First-principles data

compound  system  method  remark  reactive adsorption energy relative to the gas-phase molecule (negative = exothermic) [eV]
NF3 on Si(111) terminated by one H atom per surface Si atom  coverage 0.87 per nm², reacted: split into NF2 (on Si) and F (on Si), 1 F-N bond opened  r2SCAN+rVV10  not checked against measurements; other products may be lower  -2.42
Ta(NtBu)(NMe2)3 adsorbed on α-cristobalite SiO2(101) with 4.9 single silanols per nm²  coverage 0.61 per nm², reacted: TaC10H29N4 (with H2 from the surface, on O)  HSE06-D3//r2SCAN+rVV10  the same calculation in r2SCAN+rVV10 missed its lab check; other products may be lower  -2.76